Calculated properties

[HSE] Mn2NiMoO6 (#146) (remark: doubtful): net moment = 0.80 μB per atom
[r²SCAN+rVV10] wolframite-type nickel(II) molybdate, +2% biaxial strain in the (010) plane, other dimensions held (remark: not the ground state): net moment = 0.33 μB per atom
[HISS] MoRuNiAl (#216), on the lattice of TiRuNiAl: net moment = 0.75 μB per atom
[LDA+SOC] MnPt5 (#65), -2% biaxial strain in the (010) plane: net moment = 0.72 μB per atom